DFT results

Compound  Functional  Remark  Result
cubic CuI(110) with a CdSnAs₂(110) overlayer  r2SCAN+rVV10 with HSE06 band edges  not checked against measurements  VBO (film − the substrate) 0.38 eV; CBO (film − the substrate) -1.99 eV
WS₂(0001) with a SiS₂(100) overlayer  r2SCAN+rVV10 with HSE06 band edges  -  VBO (film − the substrate) -1.49 eV; CBO (film − the substrate) 0.89 eV
Pmc21 InGaN2(010) [wurtzite (10-10)] on R-3m Ba3P2O8(0001)  r2SCAN+rVV10 with HSE06 band edges  -  VBO (film − the substrate) 1.68 eV; CBO (film − the substrate) -3.79 eV
Ge(111) with a Zr₂N₂S(0001) overlayer  r2SCAN+rVV10 with HSE06 band edges  -  VBO (film − the substrate) -1.09 eV; CBO (film − the substrate) -0.33 eV
BAs(110) with a Ba₂MgWO₆(110) overlayer  r2SCAN+rVV10 with HSE06 band edges  -  VBO (film − the substrate) -3.47 eV; CBO (film − the substrate) -0.93 eV
InGaO₃(101̄2) with an YN(100) overlayer  r2SCAN+rVV10 with HSE06 band edges  -  VBO (film − the substrate) 3.18 eV; CBO (film − the substrate) 0.95 eV
Lu₂O₃(110) with a SiO₂(100) [I4̄2d] overlayer  r2SCAN+rVV10 with HSE06 band edges  -  VBO (film − the substrate) -2.27 eV; CBO (film − the substrate) -0.16 eV
Fm-3m MgSe(100) on Pm-3m CsAu(100)  r2SCAN+rVV10 with HSE06 band edges  -  VBO (film − the substrate) -0.63 eV; CBO (film − the substrate) 0.83 eV
BaMg₂Bi₂(0001) with a MnTiO₃(0001) overlayer  r2SCAN+rVV10 with HSE06 band edges  -  VBO (film − the substrate) -3.03 eV; CBO (film − the substrate) -0.25 eV
BP(110) with a SiC(110) [F4̄3m] overlayer  r2SCAN+rVV10  -  VBO (film − the substrate) -1.56 eV
ZnGeP₂(110) with a CuGaSe₂(110) overlayer  HSE06  not checked against measurements  VBO (film − the substrate) 0.03 eV; CBO (film − the substrate) -0.46 eV
InGaP₂(100) [zincblende (110)] with a Sb₂Se₃(100) overlayer  r2SCAN+rVV10 with HSE06 band edges  -  VBO (film − the substrate) -0.37 eV; CBO (film − the substrate) -0.81 eV